At the LAK on r2SCAN geometries level, an O atom (bonded to 1 In, 1 Ga and 1 Zn; to 1 In, 2 Ga and 1 Zn without the defect; 3.01 Å from the defect) at interstitial H (charge +1; as a hydroxyl; nearest metals Zn at 2.2 Å, Ga at 2.4 Å, Zn at 2.6 Å, Zn at 2.7 Å and In at 2.7 Å) in a-InGaZnO₄ obtained at a quenching rate of 270 K ps⁻¹ (remark: such values missed their lab check; a learned potential made the glass) shows a ¹⁷O quadrupole coupling C_Q (eQV_zz/h) of 3.25 MHz.
At the r2SCAN with semicore states level, an O atom (bonded to 3 In at 2.08 to 2.14 Å) in amorphous In-Ga-Zn oxide (In:Ga:Zn = 2:2:1) (defect-free, quenched sample 5) (remark: such values missed their lab check; a learned potential made the glass) shows a ¹⁷O quadrupole coupling C_Q (eQV_zz/h) of 6.14 MHz.
At the HSE06 on r2SCAN geometries level, an O atom (bonded to 2 In and 2 Ga at 1.90 to 2.29 Å) in indium gallium oxide (amorphous, 2 In per 1 Ga) (defect-free, quenched sample 2) (remark: such values missed their lab check; a learned potential made the glass) shows a ¹⁷O quadrupole coupling C_Q (eQV_zz/h) of 3.41 MHz.
According to HSE06 on r2SCAN geometries, an O atom (bonded to 4 In; 2.82 Å from the defect) at interstitial H (charge -1; as H on metal; nearest metals In at 1.8 Å, Ga at 2.3 Å, Ga at 2.9 Å, In at 3.0 Å and Ga at 3.2 Å) in indium gallium oxide (amorphous, 1 In per 1 Ga) (remark: such values missed their lab check; a learned potential made the glass; usually not the lowest form at this charge; the sign means little, as η is near 1) has a ¹⁷O quadrupole coupling C_Q (eQV_zz/h) of -2.62 MHz.